Calculated properties

At the r2SCAN level, Pd$_{2}$MgCaGe$_{2}$ in P-3m1 shows a volume per atom of 18.9 Å³ per atom.

According to r2SCAN+U, Nd2NiO4 in Cmce has an average Bader volume per Nd atom of 16.4 Å3, an average Bader volume per Ni atom of 8.0 Å3 and an average Bader volume per O atom of 12.8 Å3.

According to r2SCAN, ZrNbPd in P4/nmm has a zirconium 4d density of states at the Fermi energy per eV per zirconium atom of 0.73, a niobium 4d density of states at the Fermi energy per eV per niobium atom of 0.75 and a palladium 4d density of states at the Fermi energy per eV per palladium atom of 0.14.

According to r2SCAN shifted to the HSE06 gap, Mg$_{2}$KCl$_{5}$ in Cmcm has a n (E ∥ a, λ = 589 nm) of 1.70, a refractive index n along [010] at λ = 589 nm of 1.69 and a refractive index at 589 nm for light polarized along c of 1.70.

At the r2SCAN level, In$_{2}$PdZr in Cmcm shows a reflectance at 450 nm of 44 %, a reflectance at 550 nm of 53 %, a reflectance at 633 nm of 50 % and a reflectance at 650 nm of 50 %.

At the r2SCAN level, CaIn(BO3)2 in R-3 shows a bare conduction-electron plasma energy E$_{p}$ of 1.52 eV, a lowest bare plasma energy over all polarisations of 0.36 eV, a fraction of incident sunlight absorbed by an opaque specimen of 89 %, a luminous transmittance T$_{lum}$ for a 10 nm thin film of 90 %, a hyperbolic window width of 0.11 eV and an interband ε$_{2}$ averaged over 800–2500 nm of 1.5.

According to r2SCAN, GaRh$_{2}$BaAs in I4mm has an imaginary part of the dielectric constant due to interband transitions at 3 eV of 12 and an imaginary part of the dielectric constant due to interband transitions at 5 eV of 5.0.

According to r2SCAN shifted to the HSE06 gap, NaZnHP2O7 in P-1 has an index of refraction at 40° to the a-axis for a wavelength of 589 nm of 1.61, a refractive index at 589 nm at 9° to the c axis of 1.61 and a n (λ = 589 nm, E at 44° to b) of 1.65.